Calculated properties

At the hybrid DFT (HSE06) level, a V_Ge center in germanium-I (at the measured lattice, charge -3, spin 1/2, about C1 symmetry, nucleus: Ge with 3 Ge at 2.49 to 2.53 Å, with the most spin) (remark: probably depends on the cell's size; sensitive to the k-mesh; the isotropic part lacks core polarization) shows a smallest-magnitude principal value of the ⁷³Ge hyperfine tensor of -174 MHz, a ⁷³Ge principal hyperfine coupling constant of intermediate magnitude of -176 MHz and a principal component of A(⁷³Ge) with the largest absolute value of -198 MHz.